According to PET-OMat-S (machine-learned potential), the platinum chromium oxide PtCrO2 (C2/m) (remark: doubtful) has a compression modulus of 182 GPa.